Calculated properties

At the r2SCAN meta-GGA level, ScPt2Zn3 in #191 (under biaxial strain of -0.5% in the (0001) plane) shows an out-of-plane strain normal to (0001) of 0.353 %.
According to r2SCAN meta-GGA, BeInAlTeSe3 in #1 (3 GPa) has a min. optical phonon freq. at Γ (imag. as negative) of 69.53 1/cm, a ⟨ε∞⟩ of 6.716 and a static refractive index n(0) averaged over directions of 2.591.